First-principles data

We ran rev-vdW-DF2//r2SCAN+rVV10 on the etch step (*O)3Ti(OH) + HF(g) + H2O(g) → (*O)3TiF + H2O(g) + H2O(g) (HF replacing OH, with H2O as the proton's relay; Ti in place of the reacting Si atom) on (101) surface of α-cristobalite SiO2 with a single-silanol density of 4.9 nm⁻² (1.63 nm² cell) (remark: not checked against measurements) and found that its E_rxn (non-interacting products minus non-interacting reactants) is -0.39 eV, its reaction energy from separated reactants to adsorbed products is -1.68 eV and its combined desorption energy of the two volatile products is 1.29 eV.
We ran ωB97X-D3(BJ) on gaseous SiF⁺ (singlet, cation of: fluorosilylidyne radical) and found that its ZPE correction is 0.065 eV and its harmonic vibrational frequency is 1041 cm-1.
We ran DFT (PBEsol) on tetragonal (P42/nmc) HfO2 with Ti on 6.25% of the cation sites (clamped to the polar phase's (111) plane at -1% biaxial strain, in its own lowest orientation, one quasi-random Hf30Ti2O64 cell) (remark: not checked against measurements; the tetragonal cell is distorted, and is tetragonal only on average) and found that its pseudocubic lattice parameter, shortest axis is 5.051 Å, its length of the middle pseudocubic axis is 5.054 Å and its longest pseudocubic lattice parameter is 5.187 Å.
We ran r2SCAN+rVV10 on polar orthorhombic (Pca21) HfO2 with Sn on 3.12% of the cation sites and uncompensated vacancies on 1.56% of the O sites (stress-free, one quasi-random Hf31SnO63 cell, uniform polarization reversal with the polar and spacer layers swapping roles) (remark: another path to the same state is lower) and found that its transition-state cell volume normalised by the number of cation sites is 35.14 Å³ and its computed band gap (at the transition state) is 3.5 eV.
We ran HSE06 on r2SCAN geometries on an O atom (bonded to 2 In and 2 Zn; 3.49 Å from the defect) at interstitial H (charge +1; as a hydroxyl; nearest metals Zn at 2.2 Å, Zn at 2.3 Å, Zn at 2.4 Å, In at 2.8 Å and In at 2.9 Å) in amorphous In-Ga-Zn oxide (In:Ga:Zn = 5:1:6) (remark: such values missed their lab check; a learned potential made the glass) and found that its ¹⁷O NMR quadrupolar coupling parameter C_Q is -2.70 MHz.
When the gas-phase dissociative ionization e⁻ + GaH2(NEtMe) → GaH(NEtMe) + H⁺ + 2 e⁻ is calculated with PBE0-D3(BJ)//ωB97X-D3(BJ) (remark: not checked against measurements), the Eth (thermochemical, 0 K) is 16.96 eV.
When the reaction ZrCl4* → ZrCl3* + Cl* on Si-terminated ZrSi2(021) (axes c < a < b) is calculated with RPBE//rev-vdW-DF2 (remark: the barrier may be too low, as DFT didn't follow the whole path; the top lies below the separated reactants or products), the forward barrier Ea,fwd, referenced to the adsorbed reactant is -0.02 eV and the transition-state energy relative to the gas-phase reactant is 0.00 eV.
When the gas-phase dissociative electron attachment e⁻ + GaH(OEt) → GaH⁻ + OEt is calculated with B2GP-PLYP-D3(BJ)//ωB97X-D3(BJ) (remark: not checked against measurements; a structure keeps a stray imaginary mode), the Eth (thermochemical, 0 K) is 2.35 eV.
We ran DFT (r2SCAN) on Ru substituting for Ni in amorphous Ni60Nb40 (mean over sites) (remark: not checked against measurements; a learned potential made the glass; only 2 sites gave a value) and found that its substitutional defect formation energy (bulk Ru and bulk Ni reservoirs) is 0.09 eV.
When the reaction SiCl2(g) → SiCl2* (addition to dangling bonds; the Si atom bridges the two sites) at the two atoms of one dimer (bare Si and bare Si) on otherwise H-covered Si(001)-2×1 (2.36 nm² cell) is calculated with HSE06-D3(BJ)//r2SCAN+rVV10 (remark: not checked against measurements), the reaction energy ΔE, separated reactants → product is -2.86 eV.
We ran optB86b-vdW on r2SCAN geometries on Ge impurity in TaSi2 (tantalum disilicide) (P6_222, no. 180) (rich limits set by the pure elements or spontaneous vacancies, ignoring other compounds) (remark: not checked against measurements) and found that its Ta-rich equilibrium activation enthalpy of interstitial diffusion, with its most stable site as the zero of energy is 5.57 eV and its Si-rich equilibrium activation enthalpy of interstitial diffusion, with its most stable site as the zero of energy is 4.89 eV.
When the aqueous conversion of [VO(O2)(OH)(H2O)3] (distorted pentagonal bipyramidal, singlet, ligand bound by 2 O) to [VO(HO2)(OH)2] (tetrahedral, singlet, ligand bound by 1 O, protonated at O) (balanced by liquid water; ligand, in any protonation state: peroxide) is calculated with LC-ωPBE-D3(BJ)/SMD//B3LYP-D4 with no outer waters (remark: not checked against measurements), the standard-state Gibbs free energy change (25 °C) is -33.6 kJ/mol.
We ran PBE0-D3(BJ)/SMD//B3LYP-D4 on the oxidative attack of aqueous H2O2 on the Ge–Si bond of the Ge(OSiH3)3-SiH3 cluster used to model SiGe below its native oxide (3 further explicit waters, etchant at 1 mol/L, multistep oxidation) (remark: this method missed its lab check; ωB97M-V's barriers for Ge and SiGe are far above those from measured etch rates) and found that its Gibbs free energy of activation ΔG‡ at 25 °C for the greatest climb from the reactants or any previously reached minimum is 74.4 kJ/mol and its decadic logarithm of the Eyring–Polanyi rate per bond in s⁻¹ at 25 °C with etchant at 1 mol dm⁻³ is -0.2.
We ran r2SCAN+rVV10 on the reaction Si-N + H2 → Si-H + H-N of one molecule with one Si-N bond in amorphous Si44N62H26 (a model of SiN:H at 20 at.% H concentration) (at one 1.75 Å bond picked for a low transition state, with the attacked Si bonded to 4 N, and the leaving N to 3 Si at angles of 116° and 133° to the bond) (remark: this method missed its lab check on reaction energies; the glass is a bond-switching model; the attacked bond doesn't fully break) and found that its Gibbs free energy of reaction at 25 °C with each gas at 1 bar is 0.28 eV, its Gibbs free energy of reaction at 400 °C with each gas at 1 bar is 0.79 eV and its Gibbs free energy of reaction at 900 °C with each gas at 1 bar is 1.48 eV.
We ran DFT (r2SCAN) on Ti on Ta's site in amorphous Ta2N (mean over sites) (remark: a learned potential made the glass) and found that its net Bader charge of Ti is 1.41 e, its atoms-in-molecules (AIM) volume of Ti is 9.8 Å³, its m_Ti is 0.0 μ_B and its nearest-neighbor distance of Ti is 2.04 Å.
When gaseous GaMe(NMe3) (name: methyl(trimethylamine)gallium) is calculated with ωB97M-V//ωB97X-D3(BJ) (remark: not checked against measurements), the IE_v is 6.89 eV and the IE_ad is 6.40 eV.
We ran B2GP-PLYP-D3(BJ)//ωB97X-D3(BJ) on the gas-phase dissociative electron attachment e⁻ + MoCl5(NHtBu) → MoCl4(NHtBu) + Cl⁻ (remark: not checked against measurements; the neutral has a lower form) and found that its Eth (thermochemical, 0 K) is -1.90 eV.
We ran DD-PBE0 on O-site N in amorphous Ga-Zn mixed oxide ([Ga]:[Zn] = 2:1) (at an O site originally bonded to Ga at 1.84 Å, Ga at 1.86 Å, Ga at 1.87 Å, Fermi level at the conduction band minimum, against ½N2 and ½O2) (remark: a learned potential made the glass; not checked against measurements, and a related check on crystals missed; a single hole may be bound too weakly; one site in one model) and found that its formation energy in charge state 0 is 4.63 eV.
We ran r2SCAN+rVV10//rev-vdW-DF2 on the elementary step CNH* + * → NH* + C* on Mo(110) (remark: the same calculation in rev-vdW-DF2 missed its lab check) and found that its forward barrier Ea,fwd, referenced to the adsorbed reactant is 0.99 eV.
When a chromium interstitial defect in ordered Ga0.125Al0.875N (Cm, no. 8) (an ordered alloy) is calculated with DFT (r2SCAN) (remark: a lower state may be missing), the N_unpaired (q = +3) is 3, the N_unpaired (q = +2) is 2, the N_unpaired (q = +1) is 1, the Cr local moment for q = +3 (PAW sphere) is 2.42 μ_B, the Cr local moment for q = +2 (PAW sphere) is 1.60 μ_B and the Cr local moment for q = +1 (PAW sphere) is 0.79 μ_B.
When F on O's site in amorphous In-Ga-Zn oxide (In:Ga:Zn = 10:1:1) (mean over sites) is calculated with HSE06 (relaxed in HSE06) (remark: a learned potential made the glass; not checked against measurements; the sites that gave a value needn't be typical), the reaction energy ΔE for V_O (charge 0) + ½F2 → filled site (charge +1) with EF at the conduction band minimum (negative if favourable) is -4.60 eV.
We ran HSE06-D3(BJ)//r2SCAN+rVV10 on the reaction AsH3(g) → AsH2* + H* (dissociative adsorption; AsH2 goes to the Ga atom and H to the Ge atom) at the two atoms of one dimer (bare Ge and bare Ga) on bare germanium (001) wafer surface, 2×1 reconstructed (2.56 nm² cell) (remark: not checked against measurements; the adsorbed state is at another site) and found that its ΔE_ads before reaction (negative if bound) is -0.89 eV.
When fluorine at the oxygen position in polar orthorhombic hafnium oxide (Pca2_1, no. 29) (charge 0, spin 1/2, on the O site with 3 Hf at a mean 2.10 Å, about C1 symmetry, nucleus: O with 4 Hf at 2.12 to 2.21 Å, 2.14 Å from the atom with the most spin) is calculated with hybrid DFT (HSE06) (remark: this charge is never the stable one; the electron may be partly the host's own), the ¹⁷O isotropic hyperfine coupling constant is -9.69 MHz, the anisotropic ¹⁷O hyperfine coupling constant b (A∥ = a + 2b) is -7.33 MHz, the quadrupolar coupling constant χ of oxygen-17 is 0.81 MHz, the quadrupole asymmetry parameter is 0.89, the local spin population from Voronoi analysis is 0.095 electrons and the s-projected spin magnetization within the atom's PAW sphere is 0.001 electrons.
We ran PBE0-D3(BJ) on gaseous Cu(nacnac)(C2H4) (nacnac: N,N'-dimethyl-2,4-pentanediiminato) and found that its d_Cu-N (central atom-ligand bond) is 1.914 Å, its d_Cu-C (central atom-ligand bond) is 1.969 Å, its intrinsic atomic orbital (IAO) charge of the central Cu atom is 0.93 e and its Bader charge of the central Cu atom is 0.71 e.
We ran PBE0-D3(BJ)//ωB97X-D3(BJ) on the gas-phase dissociation Mg(SiH3)2 → Mg(SiH3) + SiH3 (remark: not checked against measurements) and found that its BDE at 0 K is 2.41 eV.
We ran PBE0-D3(BJ)//ωB97X-D3(BJ) on dissociative electron capture by gaseous NiHCl to give NiH⁻ and atomic chlorine (remark: not checked against measurements; a ground state's spin is unsure) and found that its Eth (thermochemical, 0 K) is 3.01 eV.
We ran RPBE//rev-vdW-DF2 on conversion of surface-bound cyclo[C(O)CHCHCHCHCHCHCH] to cyclo[C(O)CCHCHCHCHCHCH] by O adatoms, with OH* as co-product, on Cu(111) (remark: not checked against measurements) and found that its reaction energy for separately adsorbed reactants and products is 0.13 eV.
When ZnO:Zr (P6_3mc, N_Zr = 5.9×10²⁰ cm⁻³, substitutional on 1.39% of the Zn sublattice) (periodic array of neutral dopants, at the undoped r2SCAN lattice, no spin-orbit coupling) is calculated with LAK on r2SCAN geometries (remark: not checked against measurements), the energy shift of the top of the valence band on doping, with the cores of the host atoms lined up is -0.009 eV, the unfolded spectral weight of the valence band maximum is 92 %, the percentage contribution of zirconium to the valence band maximum (VBM) is 0.0 %, the ΔEC on doping (host-core aligned) is -0.015 eV, the spectral weight retained by the conduction band edge is 98 % and the atom-projected weight of Zr at the conduction band edge EC is 0.6 %.
We ran DFT (r2SCAN) on C impurity at the hcp Ru (11-22)[1-100] symmetric tilt GB (1.06 solute atoms per nm²) (remark: this method missed its lab check) and found that its solute segregation energy from its most stable site in bulk Ru to the most favourable segregation site (negative for exothermic segregation) is -0.87 eV.
When the reaction Be (adatom) + Al (top layer) → Be (top layer) + Al (adatom) (an adatom's exchange into the top layer) on clean AlAs(110) surface (1.36 nm² cell) is calculated with HSE06-D3(BJ)//r2SCAN+rVV10 (remark: not checked against measurements), the forward reaction barrier, Ea,fwd is 0.55 eV and the energy barrier of the reverse step is 0.75 eV.
When Cu_Ru substitution at the Σ3 (112)[1-10] STGB in CsCl-type RuAl (2.29 solute atoms per nm²) is calculated with r2SCAN + Landauer transport (remark: this method missed its lab check on pure metals' clean boundaries; may not be converged), the added area-specific resistance vs. the undoped boundary is 0.301 fΩ m², the area-specific resistance is 0.957 fΩ m², the mean reflection coefficient for electrons is 56.7 % and the conductance per area from the Landauer formula is 0.5923 ×10¹⁵ S/m².
We ran harmonic transition-state theory on r2SCAN+rVV10//rev-vdW-DF2 on the reaction Co(cyclo[CCHCHCHCH])(Cp)* → Co(Cp)* + cyclo[CCHCHCHCH]* on Co/Si-terminated CoSi(100) (remark: the same calculation in rev-vdW-DF2 missed its lab check on barriers; the energy of spin polarization is rev-vdW-DF2's; the slab's lower magnetic state isn't used) and found that its log10(kf/s⁻¹) at 200 °C is 2.9, its log10(kf/s⁻¹) at 300 °C is 4.7, its log10(kf/s⁻¹) at 400 °C is 6.0 and its log₁₀(k_−1/s⁻¹), reverse step, per site with θ = 1 for each reacting adsorbate, T = 300 °C is 1.4.